Simulation summary

Cl3IO8Rb4 [Imm2] | MACE-MPA-0 (machine-learned potential) | E_f -0.89 eV atom⁻¹
MoSn5 [I4/mcm] | PBEsol | E_f -0.04 eV atom⁻¹